First-principles data

According to r2SCAN+rVV10, Cl$_{6}$NaPuSc (space group P$\bar{3}$1c, No. 163) has an ab-plane effective electron mass of 5.8 m₀ and an electron effective mass m$_{e}$* along the c direction of 48 m₀.

At the r2SCAN+rVV10 level, C26H30Cl2F2N4O2Pd (space group P-1) shows an electron mass 20° off the [101] direction of 6.5 m₀, an electron mass 7° off the [10$\bar{1}$] direction of 19 m₀ and an electron effective mass m* along a direction tilted 5° from the reciprocal axis b* of 29 m₀.

At the r2SCAN level, LiTlP2O7 (space group P21) shows an effective electron mass in the b direction of 0.66 m₀, an electron mass 4° off the [10$\bar{1}$] direction of 0.76 m₀ and an electron effective mass m* along a direction tilted 24° from the reciprocal axis a* of 0.97 m₀.

According to r2SCAN, N$_{6}$Na$_{3}$Np$_{2}$Tc (space group C2/m, No. 12) has an effective electron mass in the b direction of 0.11 m₀, an effective electron mass at 2° to the a direction of 3.6 m₀ and a m$_{e}$* at 2° from the ab-plane normal of 34 m₀.

At the r2SCAN+rVV10 level, C$_{10}$H$_{8}$N$_{2}$O$_{2}$S (space group P$\bar{1}$, No. 2) shows an electron mass 5° off the [110] direction of 3.6 m₀, an electron mass 10° off the [1$\bar{1}$0] direction of 13 m₀ and a m$_{e}$* at 2° from the ab-plane normal of 48 m₀.

At the r2SCAN+U level, NiO$_{4}$ScZn (space group C2/c, No. 15) shows an effective electron mass at 3° to the a direction of 1.3 m₀, an effective electron mass in the b direction of 1.8 m₀ and a m$_{e}$* at 3° from the ab-plane normal of 1.9 m₀.

At the r2SCAN+rVV10 level, C6H5NO7PbS (space group P-1) shows an electron effective mass m* along a direction tilted 21° from the reciprocal axis a* of 6.2 m₀, an electron mass 22° off the [111] direction of 8.8 m₀ and an electron mass 6° off the [11$\bar{1}$] direction of 19 m₀.

According to r2SCAN, Li2DySbS4 (space group P2/m) has an effective electron mass in the b direction of 0.22 m₀, an electron effective mass m$_{e}$* along the c direction of 0.51 m₀ and an effective mass of electrons normal to the (100) plane of 7.5 m₀.

At the r2SCAN+rVV10 level, C$_{4}$H$_{12}$N$_{2}$O$_{13}$Si$_{6}$ (space group C2/c, No. 15) shows an effective mass of electrons normal to the (100) plane of 0.61 m₀, an effective electron mass in the b direction of 0.66 m₀ and an electron effective mass m$_{e}$* along the c direction of 0.76 m₀.

According to r2SCAN+rVV10, CsLiBaBr4 (space group P21/m) has an effective electron mass in the b direction of 0.59 m₀, a conduction-band effective mass at 11° from the c axis of 0.74 m₀ and an electron effective mass m* along a direction tilted 11° from the reciprocal axis a* of 1.2 m₀.

At the r2SCAN+rVV10 level, PbPa2Se6 (space group P-31m) shows an ab-plane effective electron mass of 15 m₀ and an electron effective mass m$_{e}$* along the c direction of 13 m₀.

According to r2SCAN, F$_{6}$HKTi (space group P1, No. 1) has an effective electron mass at 2° to the a direction of 28 m₀.

According to r2SCAN+rVV10, Cu$_{3}$STaTe$_{3}$ (space group R3m, No. 160) has an ab-plane effective electron mass of 0.98 m₀ and an electron effective mass m$_{e}$* along the c direction of 1.2 m₀.

According to r2SCAN, otavite (cadmium carbonate) has an ab-plane effective electron mass of 0.45 m₀ and an electron effective mass m$_{e}$* along the c direction of 1.6 m₀.

According to r2SCAN, As$_{2}$Be (space group C2/c, No. 15) has an electron effective mass m* along a direction tilted 17° from the reciprocal axis a* of 0.30 m₀, a conduction-band effective mass at 17° from the c axis of 0.42 m₀ and an effective electron mass in the b direction of 0.60 m₀.

According to r2SCAN+rVV10, AlLaTe$_{2}$ (space group Pm, No. 6) has an effective electron mass at 6° to the a direction of 0.28 m₀, an effective electron mass in the b direction of 0.53 m₀ and a m$_{e}$* at 6° from the ab-plane normal of 0.93 m₀.

At the r2SCAN level, LiBa2AlO4 (space group P21/m) shows a conduction-band effective mass at 4° from the c axis of 0.56 m₀, an electron effective mass m* along a direction tilted 4° from the reciprocal axis a* of 0.97 m₀ and an effective electron mass in the b direction of 2.8 m₀.

According to r2SCAN+U, CrVO4-type vanadium(III) phosphate (space group Cmcm, No. 63) has an effective electron mass in the b direction of 2.8 m₀, an electron effective mass m$_{e}$* along the c direction of 4.2 m₀ and an effective mass of electrons along the crystallographic a axis of 7.3 m₀.

At the r2SCAN level, AgBiF$_{4}$ (space group P4/mmm, No. 123) shows an ab-plane effective electron mass of 0.45 m₀ and an electron effective mass m$_{e}$* along the c direction of 0.70 m₀.

According to r2SCAN+rVV10, Fr$_{3}$KTe$_{2}$ (space group P$\bar{4}$m2, No. 115) has an ab-plane effective electron mass of 0.29 m₀ and an electron effective mass m$_{e}$* along the c direction of 0.30 m₀.

According to r2SCAN, CaNaPS$_{4}$ (space group P2$_{1}$/m, No. 11) has an effective electron mass in the b direction of 0.56 m₀, a m$_{e}$* along [10$\bar{1}$] of 0.91 m₀ and an electron mass 12° off the [101] direction of 2.6 m₀.

At the r2SCAN+U level, MnO$_{5}$Ti$_{2}$ (space group Cmcm, No. 63) shows an effective mass of electrons along the crystallographic a axis of 1.3 m₀ and an electron effective mass m$_{e}$* along the c direction of 3.4 m₀.

According to r2SCAN, barium metasilicate (BaSiO$_{3}$) (space group C2/c, No. 15) has a m$_{e}$* at 2° from the ab-plane normal of 0.52 m₀ and an effective mass of electrons in the plane perpendicular to that direction of 0.47 m₀.

According to r2SCAN+rVV10, NpRb$_{2}$S$_{3}$ (space group C2/m, No. 12) has an effective mass of electrons along the crystallographic a axis of 5.7 m₀.